{"compound": "Sr3Fe2Si3O12", "space_group": "Ia-3d", "method": "DFT (r2SCAN)", "density ρ [g cm⁻³]": 4.56, "energy relative to competing phases [meV atom⁻¹]": 59, "crystal binding energy relative to isolated atoms [eV per atom]": 5.96}
{"compound": "gadolinium manganese silicide (GdMnSi)", "space_group": "P4/nmm", "method": "DFT (r2SCAN)", "V/N [Å³ per atom]": 19.6}
{"compound": "Ca2AsCl", "space_group": "R-3m", "method": "DFT (r2SCAN)", "density ρ [g cm⁻³]": 2.97, "crystal binding energy relative to isolated atoms [eV per atom]": 4.01}
{"compound": "sodium rhodium fluoride (Na2Rh2F13)", "space_group": "P1", "method": "DFT (r2SCAN)", "density ρ [g cm⁻³]": 3.31, "energy relative to competing phases [meV atom⁻¹]": 30, "crystal binding energy relative to isolated atoms [eV per atom]": 3.29, "total DOS at the Fermi energy [per eV per atom]": 0.44}
{"compound": "Nb-Rh-Ir compound NbRhIr", "space_group": "Pnma", "system": "spin polarisation off", "method": "DFT (r2SCAN)", "computed E_g [eV]": 0.00}
{"compound": "2H-lanthanum(II) bromide", "method": "r²SCAN+rVV10", "bulk elastic modulus [GPa]": 21}
{"compound": "Sr2FeIrO6", "space_group": "P4/mmm", "method": "DFT (r2SCAN)", "magnetic moment [μB per atom]": 0.63}
{"compound": "hafnium rhodium gallium antimonide (Hf2Rh4GaSb)", "space_group": "P4/mmm", "method": "a learned potential, on a structure that the potential relaxed and DFT didn't", "volume of the MLFF-optimized structure without DFT optimization [Å³ per atom]": 15.87, "E_f (MLIP energy and geometry, not DFT-relaxed) [eV per atom]": -0.886, "MLIP energy above competing phases (MLIP-relaxed structure, no DFT relaxation) [meV atom⁻¹]": 75}
{"compound": "Sr-Ir-Ga compound SrIrGa", "space_group": "Imma", "method": "DFT (r2SCAN)", "formation energy per atom [eV per atom]": -0.44}
{"compound": "Rb2HfS3", "space_group": "C2/m", "method": "r²SCAN+rVV10", "V/N [Å³ per atom]": 32.9}
{"compound": "cesium phosphide (Cs3P7)", "space_group": "P41", "method": "hybrid DFT (HSE06)", "V/N [Å³ per atom]": 35.6}
{"compound": "Co2BeB2", "space_group": "Immm", "method": "DFT (PBE)", "V/N [Å³ per atom]": 7.6}